First-principles data

compound  symmetry  system  functional  remark  result
Na4B2O5  #15  B–Na exchange defect, charge: 0  r²SCAN  ends as another defect, in which an exchanged atom lies far from the site that it was given  energy to exchange two nearby atoms 3.22 eV
4H-SiC  #186  (As_Si + As_Si) complex  HSE  -  net spin moment (charge +2) 0 μB